DFT results

According to a mean-field microkinetic model on optB88-vdW//rev-vdW-DF2 (worse than guessing on published processes), thermal ALD of Ru on Ru(0001) from Ru(dmpd)2, then O2, then CH3OH (doses: 10 Pa for 2 s then 100 Pa for 10 s then 100 Pa for 10 s, with 5 s purges, dmpd: 2,4-dimethylpentadienyl) (remark: this model missed its lab check; the model has no sink for the precursor's carbon, so any that stays limits growth) has a bottom of the ALD process temperature window, scan of 50–400 °C of 250 °C.
According to transition-state theory on r2SCAN+rVV10, a single W adatom on Si(111), with one Cl on each top Si atom (remark: this method missed its lab check on barriers; may depend on the cell and k-mesh; assumes that the spin changes freely along the path) has a hopping rate per path in the easiest direction at 25 °C of 1.4e-21 s⁻¹, a hopping rate per path in the easiest direction at 100 °C of 7.7e-15 s⁻¹, a hopping rate per path in the easiest direction at 250 °C of 3.8e-07 s⁻¹ and a hopping rate per path in the easiest direction at 400 °C of 0.0069 s⁻¹.
According to DD-PBE0 on HSE06 geometries, an interstitial nitrogen atom (N$_\text{i}$) in alpha-quartz SiO$_2$ (-2 charge state, S = 1/2, symmetry close to C1) (remark: this charge is never the stable one) has an integrated spin density summed over all N sites of 0.75 electrons, an integrated spin density summed over all O sites of 0.26 electrons and an integrated spin density summed over all Si sites of -0.01 electrons.
According to rev-vdW-DF2, the reaction MoCp(CO)2* → MoCp(CO)* + CO* on Mo(110) (remark: this method missed its lab check) has a reaction barrier measured from the adsorbed reactant of 0.92 eV.
At the r2SCAN+rVV10 level, In-substituted wurtzite GaN (41.7% cation-site substitution) (σ = 0, single SQS configuration, Ga$_{28}$In$_{20}$N$_{48}$) (remark: not checked against measurements) shows a thickness coupling coefficient kt² of 3.0 %.
At the ωB97X-D3(BJ) level, gaseous Zn(NH2)⁺ (singlet, cation of: amidozinc) shows a Zn–N distance of 1.827 Å.
According to RPBE on r2SCAN+rVV10 geometries, one Na adatom on free-standing graphene with an isolated C vacancy at a biaxial tensile strain of 2% (remark: not checked against measurements; the saddle is unconfirmed; assumes that the spin changes freely) has a cross-layer diffusion barrier starting at the landing site of 5.00 eV.
At the rev-vdW-DF2//r2SCAN+rVV10 level, tricarbonyl(1,3-cyclohexadiene)ruthenium adsorbed on a-MoO$_3$ with 4.1 OH/nm² (Mo native oxide model) (surface cell area 1.46 nm²) (remark: not checked against measurements; an electron probably moves on adsorption; one patch of a glass that a learned potential made) shows a non-dissociative adsorption energy (negative if bound) of -0.88 eV.
According to rev-vdW-DF2 on r2SCAN+rVV10 geometries, the reaction Si-O + H2O → Si-OH + H-O of one molecule with one Si-O bond in a-MgSiO$_3$ (one 1.71 Å bond screened for low product energy, nearest neighbours 4 O for the attacked Si and 2 Si plus 1 Mg for the leaving O, whose remaining bonds lie 112° and 112° from this one) (remark: barely checked against measurements; a learned potential made the glass; other bonds change too; probably about 0.2 eV too low, to judge by coupled cluster on molecules; the search is unsure in glasses with a metal; counted from a lower form of the glass) has a transition state energy E$_{TS}$ (referenced to the free gas and pristine glass) of 2.00 eV.
According to DFT (LDA), polar orthorhombic HfO$_2$ (space group Pca2₁) ((101) film, biaxial strain ε = 0%, uniform switching, spacer layer becoming polar and polar layer becoming spacer) (remark: the same calculation in r2SCAN+rVV10 missed its lab check; real films switch at far lower fields) has a homogeneous-switching coercive field from the path's steepest slope, forward of 19.7 MV/cm and an intrinsic coercive field from the maximum slope of the switching path, backward of 19.7 MV/cm.
According to HSE06 on r2SCAN geometries, a Zn atom (bonded to 4 O and 1 H; to 3 O without the defect; 1.76 Å from the defect) at an O vacancy holding one H (charge +1; as H on metal; the missing O was bonded to 1 Ga and 2 Zn; nearest metals Zn at 2.1 Å, Ga at 2.2 Å, Zn at 2.5 Å, Zn at 3.3 Å and Ga at 3.8 Å) in low-density a-InGaZnO$_4$ model with ρ = 5.53 g·cm⁻³ (remark: such values missed their lab check; a learned potential made the glass; includes a lasting rearrangement of the glass) has a QCC C_Q for Zn-67 of 28.9 MHz.
At the optB88-vdW//rev-vdW-DF2 level, the CH$_3$NCH$_2$* fragmentation step giving CH$_3$N* + CH$_2$* on a NiSi(111) slab with an Ni/Si mixed termination (remark: not checked against measurements) shows a ΔE$_{rxn}$ (species adsorbed separately) of -0.30 eV.
At the PBEsol (partly with r2SCAN force constants) + T-matrix and Boltzmann transport level, boron substituting for phosphorus (B$_\text{P}$) in zinc-blende AlP (1E20 defects/cc, defect charge -2, free-carrier scattering off) (remark: the same calculation in r2SCAN missed its lab check on dopants that give free carriers; the defect's scattering is probably a little low) shows a lattice thermal conductivity κ$_L$ at 300 K including only the force-constant perturbation of the defect of 72.0 W/(m·K).
At the CCSD(T)//ωB97X-D3(BJ) level, the gas-phase dissociative electron attachment e⁻ + IrOF → IrO + F⁻ (remark: not checked against measurements; some of this molecule's thresholds have a large triples correction; a ground state's spin is unsure) shows a thermodynamic threshold (T = 0 K) of 2.18 eV.
According to B2GP-PLYP-D3(BJ)//ωB97X-D3(BJ), the process RuF5(g) + e⁻ → RuF4(g) + F⁺(g) + 2e⁻ (remark: not checked against measurements) has a thermodynamic threshold (T = 0 K) of 19.96 eV.
At the DFT-PBEsol level, polar orthorhombic (Pca21) Hf0.75Zr0.25O2 with Ba on 3.12% of the cation sites and compensating vacancies on 1.56% of the O sites (stress-free, one quasi-random Hf23Zr8BaO63 cell, single domain, axis 1 the long one and 3 along the polarization as counted from fluorite) (remark: not checked against measurements) shows a C11 of 364 GPa, a C22 of 356 GPa, a C33 of 358 GPa, a C23 of 118 GPa, a C13 of 110 GPa and a C12 of 138 GPa.
At the r2SCAN+rVV10 level, Pca2_1 ZrO$_2$:(Y,Si) with 12.5% Y and 6.25% Si on the cation sublattice and 3.12% charge-compensating V_O on the O sublattice (0 GPa, one Zr$_{26}$Y$_4$Si$_2$O$_{62}$ quasirandom supercell, spatially uniform +P to −P switching, cross-plane oxygen motion through Pbcm) shows a mean anion displacement relative to the cations of 0.843 Å and a Z* of an anion averaged over its travel of -2.00 e.
According to HISS, Re on Zr's site in monoclinic ZrO2 [P21/c] (net spin 0 μB at charge -3 and 1 μB at charge -4, in a metastable form at charge -3) (remark: one charge is never the lowest (negative U); a lower electronic state was found; such values missed their lab check) has an E$_{em}$ for electron capture at q = -3 (vertical, if radiative) of 0.25 eV and a vertical absorption energy for exciting an electron from the defect at charge -4 to the conduction band of 2.32 eV.
According to PBE0-D3(BJ)//ωB97X-D3(BJ), the gas-phase dissociative ionization e⁻ + GeH(NMe2)2 → Ge(NMe2)2 + H⁺ + 2 e⁻ (remark: not checked against measurements) has a thermodynamic threshold (T = 0 K) of 14.98 eV.
At the LAK level, beta-PdBi$_2$ (r2SCAN-optimized geometry) (remark: without dispersion, so weakly bound layers or chains may lie too far apart; the lattice has imaginary phonons at 295 K in one or more functionals) shows a resistivity–mean free path product for transport along a, constant-λ approximation of 11.5 ×10⁻¹⁶ Ω m², a ρ₀λ product along c (constant mean free path approximation) of 15.1 ×10⁻¹⁶ Ω m² and a ρ×λ figure of merit (constant mean free path, from the isotropic average of the conductivity tensor) of 12.5 ×10⁻¹⁶ Ω m².
According to r2SCAN + transition-state theory, an O vacancy in amorphous In-Zn oxide (In:Zn = 1:3) (153-atom sample no. 6) (remark: a learned potential made the glass; not checked against measurements; corrected for the glass's own relaxation) has an Arrhenius E$_a$ of defect diffusivity D, charge +2, 100–400 °C of 1.40 eV and a log10 of the diffusion prefactor in cm²/s (charge +2, 100 to 400 °C) of -0.3.
According to rev-vdW-DF2, (CH$_3$)$_3$CN/MoSi$_2$(10-11) (hexagonal phase, Si termination) has a Bader charge on the adsorbate (net) of -1.38 e, a work function change upon adsorption at one adsorbate per 1.07 nm² of -0.62 eV and a harmonic ν$_{max}$ of the adsorbate of 3016 1/cm.
According to rev-vdW-DF2, MeOH adsorbed on bare RuAl(110) (coverage 1.00 per nm², intact) has a shortest bond from adsorbate O to surface Ru of 2.28 Å.
At the RPBE on rescaled r2SCAN geometries level, the Cu_Al + B_i defect complex in Al [#225] (108-site supercell, pair distance 2.11 Å, no shared host neighbors, B coordinated to 5 Al) (remark: not checked against measurements; takes r2SCAN's k-mesh correction, which is too large for this functional; may not be converged with the k-mesh) shows an E$_b$ (positive if bound) of -0.019 eV.